First-principles data

## gaseous bis(trimethylsilyl)tellurium (Te(SiMe3)2), Te atom (bonded to 2 Si), gas phase, single molecule
r2SCAN+rVV10 results
bond length Te-Si: 2.52 Å